DFT results

ruthenium (Ru) in No. 194, Mn at a substitutional site (Mn_Ru), periodic simulation cell of 96 sites | DFT (r2SCAN) | Bader charge of Mn: 0.69 e | shortest Mn-Ru distance: 2.65 Å | displacement of Mn off the lattice site: 0.00 Å | coordination number of Mn: 12 | relaxation volume: -0.3 Å³ | lowest principal value of the elastic dipole tensor: -1.1 eV
iridium (Ir) in No. 225, decohesion at a (111) layer of manganese atoms substituting for iridium, 3.91 Mn atoms/nm² (1 per 4 primitive in-plane cells), charge-neutral supercell, cleavage plane between atomic layers 2.22 Å apart, Mn in the crystal prior to cleavage | DFT (r2SCAN) | Bader charge of Mn: 1.04 e | shortest Mn-Ir distance: 2.716 Å | magnetic moment of Mn: 3.53 μB | expansion normal to the sheet: 0.01 Å
copper (Cu) in No. 225, decohesion at a (111) layer of manganese atoms substituting for copper, 9.04 Mn atoms/nm² (1 per 2 primitive in-plane cells), charge-neutral supercell, cleavage plane between atomic layers 2.06 Å apart, Mn in the crystal prior to cleavage | DFT (r2SCAN) | Bader charge of Mn: 0.53 e | shortest Mn-Cu distance: 2.527 Å | magnetic moment of Mn: 3.61 μB | expansion normal to the sheet: 0.15 Å
iridium oxide (IrO2) in No. 136, Mn diffusion via vacancies, substitutional on the Ir site, paired with V_Ir | DFT (r2SCAN) | Bader charge of Mn (at the transition state): 1.98 e | magnetic moment of Mn (at the transition state): 2.52 μB | relaxation volume (at the transition state): -0.3 Å³ | shortest Mn-O distance (at the transition state): 1.77 Å